Substitutional indium on the aluminum site in monoclinic Mg₂RhAl₄Ge₂ (C2/m) (1 in 16) was studied in DFT-PBEsol, where its density of states within about 0.4 eV of the Fermi level equals 0.264 states/eV per atom.
The (100) facet of tetragonal Sc₅Sb₄S (I4/mmm) (8.1 Å film) was studied in HSE03, where its density of states within about 0.2 eV of the Fermi level equals 0.346 states/eV per atom.